| Crystal | Symmetry | Case | Functional | Remark | Result |
|---|---|---|---|---|---|
| 1T-Nb₂CS₂ | P3̄m1 | 2D form, 1L nanosheet | PET-OMat-S (machine-learned potential) | doubtful: it includes the strain energy of another functional's geometry | formation enthalpy -0.87 eV atom⁻¹ |
| Ca₄SeO₃ | Pm3̄m | - | PBEsol | - | effective mass of electrons 0.47 m_e |